DFT results

Formula	System	Theory	d_min(C_molecule–W_surface) [Å]	d_min(O_molecule–W_surface) [Å]	Maximum C-O bond elongation upon adsorption [%]	net Bader charge of the adsorbed molecule [e]
clean W(110) surface	CF3COOH adsorbed, lateral cell area: 1.13 nm²	r2SCAN+rVV10	2.20	2.13	20	-1.18